Computed values

DFT (PBEsol) predicts that W6Ag (#148) (remark: without LO-TO splitting) has a top optical phonon of 197 cm⁻¹.

PET-OMat-S (machine-learned potential) gives Zr2AuAl2 (#127) (remark: without LO-TO splitting) a top optical phonon of 386 cm⁻¹.

SevenNet-l3i5 (machine-learned potential) gives In2AsBi (#122) (remark: without LO-TO splitting) a top optical phonon of 193 cm⁻¹.

PET-OMat-S+D3(BJ) (machine-learned potential) predicts that SrThCl6 (#148) (remark: without LO-TO splitting) has a top optical phonon of 301 cm⁻¹.

rVV10 gives HfZr2TiTe8 (#10) (remark: without LO-TO splitting) a top optical phonon of 213 cm⁻¹.

PET-OMAD-S (machine-learned potential) predicts that Mg4Y3Cu2 (#12) (remark: without LO-TO splitting) has a top optical phonon of 261 cm⁻¹.

PET-MAD-S 1.6 (machine-learned potential) predicts that LaPdAuSn2 (#129) (remark: without LO-TO splitting) has a top optical phonon of 204 cm⁻¹.

MACE-MPA-0 (machine-learned potential) gives Mg2CdZnTe4 (#160) (remark: without LO-TO splitting) a top optical phonon of 254 cm⁻¹.

PET-OMAD-S (machine-learned potential) gives BaMg5Au2 (Immm) (remark: without LO-TO splitting) a top optical phonon of 286 cm⁻¹.

MACE-MPA-0 (machine-learned potential) gives NbAu2Zn3 (P4/mmm) (remark: without LO-TO splitting) a top optical phonon of 202 cm⁻¹.

DFT (PBEsol) gives Pb3CdS2Se2 (#166) (remark: without LO-TO splitting) a top optical phonon of 230 cm⁻¹.

PET-MAD-S 1.6 (machine-learned potential) predicts that PoGa2Se4 (I4/m) (remark: without LO-TO splitting) has a top optical phonon of 278 cm⁻¹.

PET-MAD-S 1.6 (machine-learned potential) gives Ca2RuSi2 (#12) (remark: without LO-TO splitting) a top optical phonon of 365 cm⁻¹.

DFT (PBEsol) predicts that LaAg2Zn (#166) (remark: without LO-TO splitting) has a top optical phonon of 161 cm⁻¹.

PET-MAD-S 1.6 (machine-learned potential) predicts that TiGa2F8 (C2/m) (remark: without LO-TO splitting) has a top optical phonon of 615 cm⁻¹.

DFT (PBEsol) predicts that RbLiPbCl6 (P312) (remark: without LO-TO splitting) has a top optical phonon of 284 cm⁻¹.